DFT results

| formula | case | theory | remark | result |
|---|---|---|---|---|
| the reaction MoO(Cp)* → Mo(Cp)* + O* on Mo(111) | - | RPBE//rev-vdW-DF2 | this method puts whole depositions too far uphill | reaction energy (each species adsorbed separately) -0.47 eV |
| methylated amorphous SiO2 as a model for SiOCH, with 2.8 Si–CH3 nm⁻² and 1.4 OH nm⁻² | reaction [C5H9O2]* + Ru(EtCp)2 → EtCp* + [C5H9O2]Ru(EtCp) (Ru(EtCp)2 = bis(ethylcyclopentadienyl)ruthenium) at a full inhibitor layer of pivalic acid (bound by tBuCOOH + OH* → C5H9O2* + H2O; 0.7 per nm²), supercell area of 1.45 nm² | r²SCAN+rVV10 | not checked against measurements; one patch of a glass that a learned potential made; the slab may have a lower form | reaction energy (from the separated reactants to the separated products) 2.90 eV |